1. WOF4 adsorbed on α-cristobalite SiO2(101) with 4.9 single silanols per nm², coverage 0.61 per nm², intact: RPBE-D3//r2SCAN+rVV10 (remark: the same calculation in r2SCAN+rVV10 missed its lab check) adsorption energy E<sub>ads</sub> (negative = exothermic) -0.81 eV
2. acetylacetone (enol) adsorbed on Si(100)-(2×1), with one H on each dimer atom, undissociated, 0.85 molecules/nm²: RPA+rSE@PBEsol//r2SCAN+rVV10 (remark: not checked against measurements; at best metastable, as a reacted form is lower in r2SCAN+rVV10) adsorption energy E<sub>ads</sub> (negative = exothermic) -0.45 eV
3. dimethylamine (DMA) on clean Ru(0001), undissociated, 0.99 molecules/nm²: r2SCAN+rVV10 (remark: this method missed its lab check) adsorption energy E<sub>ads</sub> (negative = exothermic) -1.60 eV
4. phenol adsorbed on amorphous Al2O3 with 7.2 OH per nm², undissociated, 0.90 molecules/nm²: RPBE-D3//r2SCAN+rVV10 (remark: not checked against measurements; one small patch, and a learned potential made the glass; the surface is metastable, as it has a lower form) adsorption energy E<sub>ads</sub> (negative = exothermic) -1.14 eV
5. SiI<sub>4</sub> on the hydroxylated (-111) facet of monoclinic-phase HfO<sub>2</sub> bearing both terminal (2.3 nm⁻²) and bridging (2.3 nm⁻²) OH, undissociated, 0.76 molecules/nm²: ωB97M-V//r2SCAN+rVV10 (remark: not checked against measurements; partly dissociated, with a bond stretched by over 18%; at best metastable, as a reacted form is lower in r2SCAN+rVV10) adsorption energy E<sub>ads</sub> (negative = exothermic) -1.49 eV
6. atomic Cl adsorbate/Mo(321) system: optB88-vdW//rev-vdW-DF2 (remark: the same calculation in rev-vdW-DF2 missed its lab check) E<sub>ads</sub> (negative if bound) -4.68 eV, E<sub>f</sub> (vs. HCl(g), H<sub>2</sub>(g)) -2.47 eV